Calculated properties

Crystal	Symmetry	Case	Functional	Remark	Isotropic ⁷⁵As hyperfine coupling a [MHz]	Axial ⁷⁵As hyperfine coupling b (A∥ = a + 2b) [MHz]
zinc blende GaAs	F-43m	hydrogen–nitrogen complex (H_i–N_As), charge 0, spin 1/2, about C3v symmetry, nucleus: As with 4 Ga at 2.45 to 2.46 Å, 10.3 Å from the atom with the most spin, mean of 3 alike	HSE	the isotropic part lacks core polarization; in a test radical the isotropic part was over 25% off the all-electron value	6.39	0.23
rutile GeO2	P42/mnm	silicon–arsenic complex (Si_Ge–As_Ge), charge 0, spin 1/2, about C2v symmetry, nucleus: As with 6 O at 1.94 to 1.95 Å, part of the defect and with the most spin	DD-PBE0 on HSE06 geometries	this charge is never the stable one; the isotropic part lacks core polarization	8204	-3.81